Simulation summary

When SrFe2O4 (P21/m) (at 300 K) is calculated with r²SCAN+U, the upper cut-off frequency enclosing 50% of the integrated spectral thermal conductivity κ(ω) for 100 nm grains is 90 cm⁻¹ and the upper cut-off frequency enclosing 90% of the integrated spectral thermal conductivity κ(ω) for 100 nm grains is 239 cm⁻¹.

When RhSbS4 (C2/m) (at 600 K) is calculated with r²SCAN+rVV10, the upper cut-off frequency enclosing 50% of the integrated spectral thermal conductivity κ(ω) for 100 nm grains is 91 cm⁻¹ and the upper cut-off frequency enclosing 90% of the integrated spectral thermal conductivity κ(ω) for 100 nm grains is 157 cm⁻¹.

We ran r²SCAN on MgZnGe₂O₆ (C2/c) (absolute temperature 300 K) and found that its upper cut-off frequency enclosing 50% of the integrated spectral thermal conductivity κ(ω) for 100 nm grains is 81 cm⁻¹ and its upper cut-off frequency enclosing 90% of the integrated spectral thermal conductivity κ(ω) for 100 nm grains is 289 cm⁻¹.

We ran r²SCAN+U on Cs₂NaMnF₆ (cesium sodium manganese fluoride) (C2/m) (absolute temperature 300 K) and found that its upper cut-off frequency enclosing 50% of the integrated spectral thermal conductivity κ(ω) for 100 nm grains is 39 cm⁻¹ and its upper cut-off frequency enclosing 90% of the integrated spectral thermal conductivity κ(ω) for 100 nm grains is 122 cm⁻¹.

When K₄MgBr₆ (potassium magnesium bromide) (R3̄c) (absolute temperature 300 K) is calculated with r²SCAN+rVV10, the upper cut-off frequency enclosing 50% of the integrated spectral thermal conductivity κ(ω) for 100 nm grains is 31 cm⁻¹ and the upper cut-off frequency enclosing 90% of the integrated spectral thermal conductivity κ(ω) for 100 nm grains is 85 cm⁻¹.

We ran r²SCAN+rVV10 on Ca₆Te₅ (calcium telluride) (C2/m) (absolute temperature 600 K) and found that its upper cut-off frequency enclosing 50% of the integrated spectral thermal conductivity κ(ω) for 100 nm grains is 51 cm⁻¹ and its upper cut-off frequency enclosing 90% of the integrated spectral thermal conductivity κ(ω) for 100 nm grains is 90 cm⁻¹.

When chalcopyrite BeSnP₂ (absolute temperature 600 K) is calculated with r²SCAN, the upper cut-off frequency enclosing 50% of the integrated spectral thermal conductivity κ(ω) for 100 nm grains is 75 cm⁻¹ and the upper cut-off frequency enclosing 90% of the integrated spectral thermal conductivity κ(ω) for 100 nm grains is 218 cm⁻¹.

We ran r²SCAN+U on Mg₇NiO₈ (magnesium nickel oxide) (P4/mmm) (absolute temperature 300 K) and found that its upper cut-off frequency enclosing 50% of the integrated spectral thermal conductivity κ(ω) for 100 nm grains is 191 cm⁻¹ and its upper cut-off frequency enclosing 90% of the integrated spectral thermal conductivity κ(ω) for 100 nm grains is 418 cm⁻¹.

We ran r²SCAN+rVV10 on BaY2Te4 (Cmcm) (at 600 K) and found that its upper cut-off frequency enclosing 50% of the integrated spectral thermal conductivity κ(ω) for 100 nm grains is 52 cm⁻¹ and its upper cut-off frequency enclosing 90% of the integrated spectral thermal conductivity κ(ω) for 100 nm grains is 123 cm⁻¹.

When cubic YOF (F-43m) (at 300 K) is calculated with r²SCAN, the upper cut-off frequency enclosing 50% of the integrated spectral thermal conductivity κ(ω) for 100 nm grains is 148 cm⁻¹ and the upper cut-off frequency enclosing 90% of the integrated spectral thermal conductivity κ(ω) for 100 nm grains is 328 cm⁻¹.

We ran r²SCAN+rVV10 on ScPSe₂S₂ (P1̄) (absolute temperature 600 K) and found that its upper cut-off frequency enclosing 50% of the integrated spectral thermal conductivity κ(ω) for 100 nm grains is 38 cm⁻¹ and its upper cut-off frequency enclosing 90% of the integrated spectral thermal conductivity κ(ω) for 100 nm grains is 105 cm⁻¹.

When Ra2ScO3F (I4mm) (at 300 K) is calculated with r²SCAN, the upper cut-off frequency enclosing 50% of the integrated spectral thermal conductivity κ(ω) for 100 nm grains is 59 cm⁻¹ and the upper cut-off frequency enclosing 90% of the integrated spectral thermal conductivity κ(ω) for 100 nm grains is 329 cm⁻¹.

We ran r²SCAN on high-temperature monoclinic bismuth orthophosphate (absolute temperature 300 K) and found that its upper cut-off frequency enclosing 50% of the integrated spectral thermal conductivity κ(ω) for 100 nm grains is 63 cm⁻¹ and its upper cut-off frequency enclosing 90% of the integrated spectral thermal conductivity κ(ω) for 100 nm grains is 321 cm⁻¹.

When NbVO₄ (niobium vanadium oxide) (P2/c) (absolute temperature 600 K) is calculated with r²SCAN+U, the upper cut-off frequency enclosing 50% of the integrated spectral thermal conductivity κ(ω) for 100 nm grains is 115 cm⁻¹ and the upper cut-off frequency enclosing 90% of the integrated spectral thermal conductivity κ(ω) for 100 nm grains is 326 cm⁻¹.

We ran r²SCAN+U on Er2Mn2O7 (Fd-3m) (at 600 K) and found that its upper cut-off frequency enclosing 50% of the integrated spectral thermal conductivity κ(ω) for 100 nm grains is 80 cm⁻¹ and its upper cut-off frequency enclosing 90% of the integrated spectral thermal conductivity κ(ω) for 100 nm grains is 389 cm⁻¹.

We ran r²SCAN on BaNbSbO₆ (P3̄1c) (absolute temperature 600 K) and found that its upper cut-off frequency enclosing 50% of the integrated spectral thermal conductivity κ(ω) for 100 nm grains is 63 cm⁻¹ and its upper cut-off frequency enclosing 90% of the integrated spectral thermal conductivity κ(ω) for 100 nm grains is 282 cm⁻¹.